r²SCAN and r²SCAN+rVV10 predicts that MgHg$_2$Te$_3$ (space group Cmc2$_1$, #36) has an electronic permittivity of 8.76, an ionic permittivity of 5.51, a refractive index of 2.96, a birefringence of 0.037, a reflectance below the gap of 0.245 and an electronic polarisability of 35.4 Å³ per formula unit. r2SCAN predicts that Na$_6$ZnS$_4$ (space group P6$_3$mc, #186) has a mean phonon frequency (Na) of 160 cm-1, a mean phonon frequency (Zn) of 149 cm-1 and a mean phonon frequency (S) of 199 cm-1. r2SCAN predicts that Cs$_2$CaH$_4$ (space group I4/mmm, #139) has a nearest neighbours (Ca–H) of 2.30 Å and a nearest neighbours (Cs–H) of 3.17 Å. r²SCAN+U gives La$_2$MgVO$_6$ (space group P2$_1$/c, #14) a mean on site force constant (La) of 176 N/m, a mean on site force constant (Mg) of 194 N/m, a mean on site force constant (V) of 369 N/m and a mean on site force constant (O) of 172 N/m. r2SCAN gives Cu$_2$ScO$_4$ (space group C2/c, #15) a rms displacement at 298 K (Cu, a) of 0.067 Å, a rms displacement at 298 K (Cu, b) of 0.059 Å, a rms displacement at 298 K (Cu, c) of 0.067 Å, a rms displacement at 298 K (Sc, a) of 0.066 Å, a rms displacement at 298 K (Sc, b) of 0.068 Å and a rms displacement at 298 K (Sc, c) of 0.066 Å. r2SCAN predicts that YZr$_5$O$_{12}$ (space group P1, #1) has a highest phonon frequency of 747 cm-1, a highest longitudinal phonon frequency at gamma of 730 cm-1, a mean phonon frequency of 356 cm-1, a Debye temperature of the mean phonon frequency of 683 K, a widest phonon gap of 0 cm-1 and a zero point energy of 66.2 meV/atom. r²SCAN+SOC predicts that positive charge carriers (holes) in Zn$_2$PN$_3$ (space group Cmc2$_1$, #36) has a Seebeck coefficient at 300 K (doping 1e+18 per cm³) of 560 μV/K, a Seebeck coefficient at 300 K (doping 1e+19 per cm³) of 364 μV/K, a Seebeck coefficient at 300 K (doping 1e+20 per cm³) of 186 μV/K and a Seebeck coefficient at 300 K (doping 1e+21 per cm³) of 95 μV/K. r2SCAN predicts that Sc$_2$S$_3$ (space group R$\bar{3}$, #148) has a strongest infrared line of 245 cm-1, a strongest infrared line's intensity of 1426 km/mol, a total infrared intensity of 4275 km/mol and a highest polar longitudinal frequency of 407 cm-1. r2SCAN predicts that MgAs$_2$ (space group I4$_1$22, #98) has a rms displacement along one axis at 298 K (Mg) of 0.122 Å and a rms displacement along one axis at 298 K (As) of 0.105 Å. HSE06+SOC gives free carriers (electrons) in Y$_3$CuO$_6$ (space group P$\bar{1}$, #2) a Seebeck coefficient at 300 K (doping 1e+18 per cm³) of -632 μV/K, a Seebeck coefficient at 300 K (doping 1e+19 per cm³) of -435 μV/K, a Seebeck coefficient at 300 K (doping 1e+20 per cm³) of -242 μV/K and a Seebeck coefficient at 300 K (doping 1e+21 per cm³) of -76 μV/K. r2SCAN gives SrYAgSe2S (space group Cmcm) a highest phonon frequency of 288 cm-1, a highest longitudinal phonon frequency at gamma of 279 cm-1, a mean phonon frequency of 135 cm-1, a Debye temperature of the mean phonon frequency of 258 K, a widest phonon gap of 0 cm-1 and a zero point energy of 25.0 meV/atom. HSE06+SOC gives positive charge carriers (holes) in Ag$_2$HgGeSe$_3$S (space group Cm, #8) a Seebeck coefficient at 900 K (doping 1e+18 per cm³) of 490 μV/K, a Seebeck coefficient at 900 K (doping 1e+19 per cm³) of 509 μV/K, a Seebeck coefficient at 900 K (doping 1e+20 per cm³) of 322 μV/K and a Seebeck coefficient at 900 K (doping 1e+21 per cm³) of 157 μV/K. r²SCAN+SOC gives free carriers (electrons) in α-CdCrO$_4$ a Seebeck coefficient at 600 K (doping 1e+18 per cm³) of -762 μV/K, a Seebeck coefficient at 600 K (doping 1e+19 per cm³) of -564 μV/K, a Seebeck coefficient at 600 K (doping 1e+20 per cm³) of -367 μV/K and a Seebeck coefficient at 600 K (doping 1e+21 per cm³) of -185 μV/K. r2SCAN gives NaBa$_3$PdO$_6$ (space group R$\bar{3}$c, #167) a mean on site force constant (Na) of 60 N/m, a mean on site force constant (Ba) of 98 N/m, a mean on site force constant (Pd) of 530 N/m and a mean on site force constant (O) of 121 N/m. r2SCAN predicts that W$_{2}$CuYBa$_{4}$O$_{12}$ (space group P4/mmm) (remark: has imaginary modes; may be too low, without LO-TO splitting) has a highest phonon frequency of 841 cm-1. r2SCAN gives cubic GeV$_4$S$_8$ a rms displacement along one axis at 0 K (Ge) of 0.038 Å, a rms displacement along one axis at 0 K (V) of 0.043 Å and a rms displacement along one axis at 0 K (S) of 0.048 Å.